Simulation summary

Within RPBE ΔSCF on r²SCAN+rVV10 geometries, a C atom (bonded to 3 H and C) of intact adsorbed EtSH on Ru(0001) slab with an ordered (2×2) overlayer of O adatoms in threefold hcp positions (¼ monolayer) (areal coverage of 0.99 per square nanometer) (remark: not checked against measurements) is found to have a core-level C 1s binding-energy shift (relative to C bonded to 3 H and C in gaseous EtSH, after adding the adsorbate-free surface's work function) of -1.04 eV. A C atom (in a molecule with no bond to the surface; bonded to 3 F and C) of intact adsorbed CF3COOH on CH3-functionalized a-SiO2 with 4.1 Si-CH3 sites per nm² (areal coverage of 0.69 per square nanometer) was studied in HSE06 ΔSCF on r²SCAN+rVV10 geometries (remark: not checked against measurements; one small patch, and a learned potential made the glass), where its chemical shift ΔE_b of the carbon 1s binding energy relative to carbon bonded to 3 fluorine atoms and to carbon in CF3COOH vapour equals -1.32 eV. Within PBEsol ΔSCF on r²SCAN+rVV10 geometries, a C atom (bonded to H, O and C, and to O of the surface) of intact adsorbed butanal on non-crystalline HfO2 carrying 6.7 OH per nm² of surface (areal coverage of 0.84 per square nanometer) (remark: not checked against measurements; one small patch, and a learned potential made the glass; a bond of the surface opens) is found to have a core-level C 1s binding-energy shift (relative to C bonded to H, O and C in gaseous butanal) of -1.35 eV. A C atom (in C2H5; bonded to 2 H and C, and to Si of the surface) of reacted GaEt3 (split into C4H10ClGa (with Cl from the slab, with no bond to the surface) and C2H5 (on Si)) on Si(100)-(2×1), with one Cl on each dimer atom (coverage 0.85 per nm²) was studied in r²SCAN ΔSCF on r²SCAN+rVV10 geometries (remark: not checked against measurements; other products may be lower), where its core-level C 1s binding-energy shift (relative to C bonded to 2 H, C and Ga in gaseous GaEt3) equals -0.31 eV, its initial-state part of the C 1s shift (relative to C bonded to 2 H, C and Ga in gaseous GaEt3) equals 1.35 eV and its final-state (screening) part of the C 1s shift (relative to C bonded to 2 H, C and Ga in gaseous GaEt3) equals -1.66 eV.